Simulation summary

MoOCl4/Mo(110) adsorption system
functional: RPBE//rev-vdW-DF2
remark: the same calculation in rev-vdW-DF2 missed its lab check on binding energies; some starts fell apart, so it may be short-lived
harmonic Gibbs free energy of adsorption at 10 Pa and 200 °C: -2.53 eV
harmonic Gibbs free energy of adsorption at 10 Pa and 300 °C: -2.26 eV
harmonic Gibbs free energy of adsorption at 10 Pa and 400 °C: -1.99 eV